First-principles data

- HfZr₅Ti₄Si₆ (space group Amm2, no. 38), under biaxial strain of +1% in the (001) plane: PBE mean atomic volume 18 A^3/atom
- Ca₄Ni₁₉In₅ (space group Pm, no. 6): PBE mean atomic volume 15 A^3/atom
- CaZrO₂Se (space group P4/mmm, no. 123): LDA frequency of the lowest Γ-point optical mode (negative values denote imaginary frequencies) -240.4 1/cm
- Nb₃Mo₃PtAl (space group Pmm2, no. 25): PBEsol longest Mo–neighbour distance in the first coordination sphere 3.104 Å
- La₂NiTiS₆ (space group Fm3̄m, no. 225): r2SCAN DOS within ~0.2 eV of EF 0.312 states/eV per atom
- cesium hexafluorobromate (CsBrF₆) (space group R3̄, no. 148): PBEsol calculated minimum direct band gap 4.093 eV
- rutile niobium dioxide: PBEsol DOS within ~0.2 eV of EF 0.498 states/eV per atom
- Th5Sb3 (space group P63/mcm), at 4 GPa: r2SCAN a 9.264 Å, c 6.328 Å, theoretical density 10.77 g/cc, mean nearest-neighbor separation 3.153 Å, minimum first-shell coordination distance d_min of Th 3.149 Å, longest Th–neighbour distance in the first coordination sphere 3.381 Å
- GeTiO4 (space group P312), +0.5% biaxial strain in the (0001) plane: r2SCAN mean atomic volume 21 A^3/atom
- Pb7S4Se3 (space group R-3m), -1% uniaxial strain along [11-20]: SevenNet-0 (machine-learned potential) mean atomic volume 28 A^3/atom
- MoSTe (space group P3m1, no. 156), under biaxial strain of +1.5% in the (0001) plane: rev-vdW-DF2 a 3.408 Å, c 26.22 Å, theoretical density 6.436 g/cc, mean nearest-neighbor separation 2.567 Å, minimum first-shell coordination distance d_min of S 2.442 Å, longest S–neighbour distance in the first coordination sphere 2.469 Å
- gamma''-iron mononitride, under biaxial strain of +0.5% in the (001) plane: PBE frequency of the lowest Γ-point optical mode (negative values denote imaginary frequencies) 627.4 1/cm